amorphous In-Ga-Zn oxide (In:Ga:Zn = 2:1:3), Zn atom (bonded to 5 O; to 4 O without the defect; 2.71 Å from the defect) at interstitial H (charge +1; as a hydroxyl; nearest metals In at 2.4 Å, Zn at 2.4 Å, Zn at 2.5 Å, Zn at 2.6 Å and Zn at 2.7 Å) by DFT-r2SCAN (remark: not checked against measurements; a learned potential made the glass; without the cell's charged background, about 0.2 eV higher per unit of positive charge; with the core hole its sign may differ) => initial-state Zn 1s binding-energy shift (relative to its element's mean in the defect-free film) -0.23 eV, initial-state Zn 1s binding-energy shift (relative to the same atom without the defect) -0.10 eV